Simulation summary

| compound | case | method | result |
|---|---|---|---|
| F as an interstitial at the interface of Al0.25Ga0.75N on GaN(0001) | 2.85×10¹⁴ per cm² | HSE06 | segregation energy (from the interior of GaN) -0.16 eV; segregation energy (from the interior of Al0.25Ga0.75N) -0.06 eV; partition energy (inside Al0.25Ga0.75N less inside GaN) -0.10 eV |
| junction between CaHf0.25Sn0.75O3 and SrSn0.5Ti0.5O3, (001) orientation, at the in-plane lattice constant of CaHf0.25Sn0.75O3 | - | a dielectric-dependent hybrid + SOC | hole barrier from the first layer into the second -0.413 eV; theoretical first layer's gap 5.684 eV; theoretical second layer's gap 5.215 eV |